First-principles data

r2SCAN meta-GGA predicts that Zn2ScO2(PO4) (C2/c) has a hole effective mass m_h* normal to the (001) plane of 0.77 m_0, a hole effective mass along b of 3.6 m_0 and a hole mass along the a-axis of 6.0 m_0.

r2SCAN meta-GGA predicts that K4BaGe3O9 (C2) has a hole effective mass m_h* at 6° to the [101] axis of 18 m_0 and a hole effective mass along b of 36 m_0.

r2SCAN meta-GGA predicts that AgCuSbO4 (Imma) has a hole effective mass along b of 3.5 m_0, a hole mass along the a-axis of 4.3 m_0 and a hole mass parallel to the c-axis of 8.7 m_0.

r²SCAN+U+rVV10 predicts that CdWF6 (C2/m) has a valence-band hole effective mass at an angle of 11° to a of 6.5 m_0, a hole effective mass along b of 13 m_0 and a m_h at 11° to the (001) plane normal of 24 m_0.

r²SCAN+U gives Mn3OF5 (P1) a m_h* (8° from b) of 13 m_0 and a valence-band hole effective mass at an angle of 11° to a of 33 m_0.

r²SCAN+rVV10 gives Ca3Th2PuP6 (C2/m) a hole effective mass m_h* at 6° from the (100) normal of 0.61 m_0, a hole effective mass along b of 1.3 m_0 and an effective mass of holes at 6° to the c-axis of 1.4 m_0.

r²SCAN+rVV10 predicts that Y2MgTe4 (C2/m) has a hole mass along the a-axis of 0.36 m_0, a hole effective mass m_h* normal to the (001) plane of 0.64 m_0 and a hole effective mass along b of 1.1 m_0.

r²SCAN+rVV10 predicts that Na2PbPuSe4 (P2/m) has a m_h at 3° to the (001) plane normal of 0.58 m_0, a hole effective mass along b of 1.7 m_0 and a valence-band hole effective mass at an angle of 3° to a of 3.9 m_0.

r²SCAN+rVV10 gives C22H10Cl4N2 (P-1) a valence-band hole effective mass at an angle of 21° to a of 2.2 m_0 and a hole effective mass m_h* at 13° to the [11−1] axis of 3.2 m_0.

r²SCAN+rVV10 predicts that Cs2Hg2GeBr4 (I4/mmm) has a m* of holes parallel to the (001) plane of 0.44 m_0 and a hole mass parallel to the c-axis of 0.12 m_0.

r2SCAN meta-GGA predicts that Cs4Pu3O10 (Amm2) has a hole mass along the a-axis of 1.9 m_0.

r²SCAN+rVV10 gives Rb4Sc3PuTe8 (R-3m) a m* of holes parallel to the (001) plane of 0.41 m_0 and a hole mass parallel to the c-axis of 5.4 m_0.

r²SCAN+rVV10 predicts that Nb3SI4Cl3 (P3m1) has a m* of holes parallel to the (001) plane of 5.9 m_0 and a hole mass parallel to the c-axis of 15 m_0.

r2SCAN meta-GGA gives Ac3Cu2GaO9 (P-3m1) a m* of holes parallel to the (001) plane of 1.0 m_0 and a hole mass parallel to the c-axis of 0.87 m_0.

r²SCAN+rVV10 gives C2H4N8O2Zn (C2/c) an effective mass of holes at 17° to the c-axis of 11 m_0 and a hole effective mass m_h* at 17° from the (100) normal of 17 m_0.

r²SCAN+rVV10 predicts that C13H8Br2INO (P-1) has a hole effective mass m_h* at 16° to the [1−11] axis of 1.2 m_0, a hole effective mass m_h* at 15° to the [10−1] axis of 8.5 m_0 and a m_h* (10° from b) of 12 m_0.